Calculated properties

Crystal, Space group, Method, Formation energy from the elements [eV atom⁻¹]
HgZnSn2As4, I-4, r2SCAN+rVV10, -0.14
Cs2RbYBr6, Fm-3m, DFT (r2SCAN), -2.10
VSb3C8N8H20F24, P1, r2SCAN+rVV10, -1.31
Cd3Te2Se, Cc, r2SCAN+rVV10, -0.58
NiZrTe2, Cmce, r2SCAN+rVV10, -0.79
Mn3Ga4, P4/mmm, DFT (r2SCAN), -0.14
CoTaTe2, P2_1/c, optB88-vdW, -0.29
Mn3WO6, R-3, r2SCANh, -2.18